Calculated properties

r2SCAN+U predicts that F2 Mg1 Mn2 O8 P2 (space group No. 2) has a largest atomic moment of 3.39 μB, a magnetisation of 0.00 T and a lead of parallel spins over the best other order of -14 meV per magnetic atom. r2SCAN predicts that bismuth nickel manganese oxide (space group No. 14) has a largest atomic moment of 2.61 μB, a magnetisation of 0.51 T and a lead of parallel spins over the best other order of 4 meV per magnetic atom. Experimentally, Bi2NiMnO6 (C2) has a saturation moment per atom of 0.4 μB (bulk).